Calculated properties

Task: estimate the rev-vdW-DF2//r2SCAN+rVV10 result for the reaction InCH3(g) → InCH3* (adsorption of a growth species) on clean (2×2)-reconstructed InP(111)A surface (1.80 nm² slab cell) (remark: not checked against measurements).
Answer: adsorption energy E(surface + adsorbate) − E(surface) − E(free adsorbate) -1.56 eV

Q: What does RPBE//r2SCAN+rVV10 give for the reaction Sb2(g) → Sb2* (adsorption of a growth species) on bare AlAs(110) (periodic cell with a 1.36 nm² cross section) (remark: not checked against measurements)?
A: The adsorption energy (negative = exothermic) is -1.03 eV.

Task: estimate the BEEF-vdW on rescaled rev-vdW-DF2 geometries result for atomic Cl on the TiN(100) surface (1.4 Cl atoms/nm², most stable site) (remark: the same calculation in rev-vdW-DF2 missed its lab check on pure metals).
Answer: Cl adsorption energy relative to gas-phase HCl − ½ H2, negative when exothermic -1.53 eV

Task: estimate the rev-vdW-DF2 result for S* on Al-terminated Al3Ta(110) (S at 1.4 at./nm², strongest binding site) (remark: this method missed its lab check on pure metals).
Answer: binding energy of S on the surface with respect to gaseous H2S − H2 (negative when exothermic) -1.94 eV

Task: estimate the BEEF-vdW on rescaled rev-vdW-DF2 geometries result for O* on Si-terminated PtSi(011) (axes b < a < c, 1.3 O atoms/nm², most stable site) (remark: the same calculation in rev-vdW-DF2 missed its lab check on pure metals; metastable, as a structure with a displaced host atom lies lower).
Answer: binding energy of O on the surface with respect to gaseous H2O − H2 (negative when exothermic) -0.43 eV

Task: estimate the RPBE-D3(0) on r2SCAN+rVV10 geometries result for one Kr atom on free-standing monolayer h-BN with a triangular 16-atom hole (ten B and six N) whose 12 rim atoms are replaced by O (relaxed defect with distinct sides, one designated upper) (remark: r2SCAN+rVV10 missed its lab check on the few such cases measured).
Answer: adsorption energy in the physisorption well on the upper side, negative if bound -0.101 eV

Q: What does rev-vdW-DF2 give for an adatom of boron on the (110)-oriented tungsten surface (B at 1.8 at./nm², strongest binding site) (remark: this method missed its lab check on pure metals)?
A: The reaction energy ΔE of BH3(g) → B(ads) + 3/2 H2(g) (ΔE < 0 exothermic) is -1.19 eV.

Q: What does r2SCAN+rVV10 on rescaled rev-vdW-DF2 geometries give for atomic Si on the N-terminated ε-TaN(10-11) surface (Si at 1.2 at./nm², strongest binding site) (remark: the same calculation in rev-vdW-DF2 missed its lab check on pure metals)?
A: The adsorption energy of Si from solid Si, negative for exothermic adsorption is -0.34 eV.

Task: estimate the RPBE//r2SCAN+rVV10 result for the reaction GaH(g) → GaH* (adsorption of a growth species) on hydrogen-covered GaN(000-1) (θ_H = 0.75 ML, cell area 1.05 nm²) (remark: not checked against measurements).
Answer: adsorption energy E(surface + adsorbate) − E(surface) − E(free adsorbate) -0.80 eV

Q: What does HSE06-D3(BJ)//r2SCAN+rVV10 give for the reaction P2(g) → P2* (adsorption of a growth species) on clean AlSb (110) (1.61 nm² slab cell) (remark: not checked against measurements; includes a rearrangement of the surface)?
A: The adsorption energy E(surface + adsorbate) − E(surface) − E(free adsorbate) is -1.70 eV.

Task: estimate the BEEF-vdW on rescaled rev-vdW-DF2 geometries result for atomic S on the Ni-terminated δ-Ni2Si(100) surface (axes b < a < c, 1.9 S atoms/nm², most stable site) (remark: the same calculation in rev-vdW-DF2 missed its lab check on pure metals; the clean slab may be magnetic).
Answer: binding energy of S on the surface with respect to gaseous H2S − H2 (negative when exothermic) -1.36 eV

Task: estimate the rev-vdW-DF2 result for an adatom of sulfur on the (10-10)-oriented ruthenium surface (S at 1.4 at./nm², strongest binding site) (remark: this method missed its lab check on pure metals).
Answer: binding energy of S on the surface with respect to gaseous H2S − H2 (negative when exothermic) -2.82 eV

Task: estimate the rev-vdW-DF2 on r2SCAN+rVV10 geometries result for one Ne atom on free-standing monolayer 1H-WS2 with a vacancy of one W and three of its S neighbours (cut from the upper face) (remark: r2SCAN+rVV10 missed its lab check on the few such cases measured; the defect has reconstructed, with an atom moved to another site).
Answer: adsorption energy in the physisorption well on the upper side, negative if bound -0.054 eV and adsorption energy (in its physisorption well on the way out below, negative if bound) -0.059 eV

Q: What does r2SCAN+rVV10 on rescaled rev-vdW-DF2 geometries give for atomic H on the ferromagnetic Ni(100) surface (H at 1.8 at./nm², strongest binding site) (remark: the same calculation in rev-vdW-DF2 missed its lab check on pure metals)?
A: The energy change per hydrogen atom adsorbed from H2 gas (negative if energy is released) is -0.61 eV.

Q: What does HSE06-D3(BJ) on r2SCAN+rVV10 geometries give for one Ne atom on free-standing pristine monolayer InSe (remark: r2SCAN+rVV10 missed its lab check on the few such cases measured)?
A: The physisorption energy (negative if bound) is -0.048 eV and the adsorption energy in the well inside the pore (vs. free gas, negative if bound) is 0.98 eV.

Task: estimate the RPBE-D3(0) on r2SCAN+rVV10 geometries result for single Ne atom on free-standing graphene, divacancy with 4 rim C → N substitutions (remark: r2SCAN+rVV10 missed its lab check on the few such cases measured).
Answer: physisorption energy (negative if bound) -0.047 eV

Task: estimate the RPBE-D3(0) on r2SCAN+rVV10 geometries result for an isolated H2 molecule on free-standing 1L h-BN with an 16-atom pyrene-type pore whose 10 rim atoms are each bonded to one H (relaxed defect with distinct sides, one designated upper) (remark: r2SCAN+rVV10 missed its lab check on the few such cases measured).
Answer: adsorption energy in the physisorption well on the upper side, negative if bound -0.107 eV

Q: What does rev-vdW-DF2 on r2SCAN+rVV10 geometries give for one H2 molecule on free-standing monolayer 1H-MoS2 with two neighbouring S vacancies in the upper face (remark: r2SCAN+rVV10 missed its lab check on the few such cases measured; the molecule can also react with the sheet)?
A: The adsorption energy in the physisorption well on the upper side, negative if bound is -0.066 eV.

Q: What does r2SCAN+rVV10 give for one H2S molecule on free-standing graphene with a six-atom hole (one ring) (remark: r2SCAN+rVV10 missed its lab check on the few such cases measured; the molecule can also react with the sheet)?
A: The physisorption energy (negative if bound) is -0.274 eV.